Calculated properties

At the SevenNet-0 (machine-learned potential) level, Au$_{3}$Ag [I4/mmm, #139] shows a Hill shear modulus of 9.75 GPa, an isotropic Young's modulus in the Voigt–Reuss–Hill (VRH) scheme of 28.50 GPa, an elastic modulus C$_{11}$ of 134.8 GPa, an elastic modulus C$_{12}$ of 117.3 GPa, an elastic modulus C$_{13}$ of 115.2 GPa and an elastic modulus C$_{33}$ of 132.3 GPa.